Simulation summary

Task: estimate the r2SCAN+rVV10 result for Tl2OsBr4Cl2 (C2/m).
Answer: formation energy per atom -0.74 eV/atom

Task: estimate the r2SCAN result for Ga2Ir2Fe2TiHf (P-4m2, tetragonal).
Answer: formation energy per atom -0.56 eV/atom

Task: estimate the r2SCAN+rVV10 result for ZnLa2Sb4 (P-4m2, tetragonal).
Answer: formation energy per atom -0.95 eV/atom

Q: What does r2SCAN+rVV10 give for BaLaGaSe4 (P21/m)?
A: The formation energy per atom is -1.81 eV/atom.